Calculated properties

Task: estimate the DFT (PBE) result for SrLa2Cu2O6 (I4/mmm).
Answer: formation energy -2.34 eV/atom

Task: estimate the SevenNet-l3i5 (machine-learned potential) result for AlGa2N3 (Cc).
Answer: volume 11.4 Å³/atom

Q: What does DFT (PBE) give for CSi7 (P3m1)?
A: The density of states within about 0.2 eV of the Fermi level is 0.098 states/eV per atom.

Q: What does DFT (PBE) give for CrNb2Si6 (C222)?
A: The density is 5.403 g/cm³, the mean distance to the nearest neighbour is 2.519 Å, the lattice constant a is 4.662 Å, the lattice constant b is 8.240 Å, the lattice constant c is 6.501 Å and the mean distance from the Nb site to its 10 nearest neighbours is 2.674 Å.

Task: estimate the SevenNet-0 (machine-learned potential) result for ordered MgS0.5Te0.5 (Cm).
Answer: volume 28.3 Å³/atom

Task: estimate the PET-MAD-S 1.6 (machine-learned potential) result for CGe2Si9 (P3m1).
Answer: elastic constant C44 50.01 GPa

Q: What does DFT (LDA) give for ReSSe (R3m)?
A: The formation energy is -0.30 eV/atom.

Q: What does DFT (PBE) give for IrNiGe (P63/mmc) (remark: doubtful: it includes the strain energy of another functional's geometry)?
A: The formation energy is -0.11 eV/atom.

As measured, unstrained AlN3Ti4 (hexagonal, P63/mmc) has a = 2.988 Å and a density of 4.77 g/cm³ (calculated from lattice parameters).
Task: estimate the DFT (PBEsol) result for 413 MAX phase AlN3Ti4 (+3% biaxial strain in the (0001) plane).
Answer: lattice constant a 3.053 Å, lattice constant c 22.85 Å, density 4.689 g/cm³, mean distance to the nearest neighbour 2.190 Å, shortest distance from Al to its first shell of neighbours 2.826 Å and longest distance from Al to its first shell of neighbours 3.053 Å

Task: estimate the DFT (r2SCAN) result for O6PbSc2Sn (P4/mmm).
Answer: calculated band gap 0.00 eV

Q: What does HSE06@PBE give for Ba3I4O2Sr (Cm) (-2.4% uniaxial strain along [010])?
A: The calculated smallest direct gap is 4.462 eV.

Task: estimate the DFT (PBEsol) result for GaLaO3 (Imma) (-0.75% biaxial strain in the (010) plane).
Answer: longest distance from La to its first shell of neighbours 2.496 Å and strain normal to the (010) plane 0.728 %

Q: What does PET-OMat-S (machine-learned potential) give for Pt6TiSi2 (P-6) (-3% biaxial strain in the (0001) plane)?
A: The energy relative to the unstrained cell is 15.50 meV/atom and the mean in-plane stress, positive in tension is -5.420 GPa.

Q: What does HSE06@PBE give for a sheet of MgPbO2 (+2% biaxial strain in its plane) (remark: doubtful)?
A: The ionization potential is 5.16 eV.

Q: What does DFT (PBEsol) give for rocksalt GeS (Fm-3m)?
A: The shear modulus (Hill average) is 54.26 GPa, the Young's modulus (Hill average) is 130.5 GPa, the elastic constant C11 is 203.0 GPa, the elastic constant C12 is 8.21 GPa, the elastic constant C44 is 35.90 GPa and the Poisson's ratio (Hill average) is 0.203.

Task: estimate the DFT (PBEsol) result for Ti4IrNi3Si4 (Pm).
Answer: volume 13.2 Å³/atom

Q: What does DFT (PBE) give for FeNi4Se8Y (F-43m) (at 4.5 GPa)?
A: The magnetic moment is 0.01 μB/atom.

Q: What does DFT (PBEsol) give for ordered W0.25Mo0.75C (P6_3/mmc) (+1.2% biaxial strain in the (0001) plane)?
A: The density of states within about 0.4 eV of the Fermi level is 0.351 states/eV per atom, the energy relative to the unstrained cell is 6.157 meV/atom and the mean in-plane stress, positive in tension is 7.887 GPa.

Task: estimate the RPBE result for As2Ni2Sr (I4/mmm) (+1% biaxial strain in the (001) plane).
Answer: lowest optical phonon at the zone centre (negative if imaginary) 57.04 cm⁻¹

Q: What does DFT (LDA) give for CdI2-type Se2Sn?
A: The bulk modulus is 44 GPa.

Q: What does hybrid DFT (HSE06) give for AlPS2Te2 (C2) (+1.5% biaxial strain in the (001) plane)?
A: The calculated band gap is 1.05 eV.

Task: estimate the DFT (PBE) result for LaNiGeSi (Pnma).
Answer: lattice constant a 6.889 Å, lattice constant b 4.193 Å and lattice constant c 10.54 Å

Task: estimate the DFT (PBEsol) result for AsMn2Na2P (P4mm) (spins alternating (110) planes).
Answer: density 4.196 g/cm³ and mean distance to the nearest neighbour 2.537 Å

Task: estimate the HSEsol result for ordered In0.75Al0.25As (Cm) (Cm order with 46% unlike pairs) (remark: doubtful: it includes the strain energy of another functional's geometry).
Answer: energy relative to the Cm order with 42% unlike pairs -3.522 meV/atom